[DFT (PBEsol)] Ba2AuP [Fm-3m], (111) in-plane biaxial strain of +0.75%: wavenumber of the lowest-lying optical phonon at the Brillouin zone centre (negative if imaginary) = 60.98 cm⁻¹